First-principles data

Task: estimate the HISS result for Hf2SSe3 (Pmn21).
Answer: electron effective mass 0.53 m0

Task: estimate the AK13 result for MgHfN2 (magnesium hafnium nitride) (P3m1).
Answer: electron effective mass 0.86 m0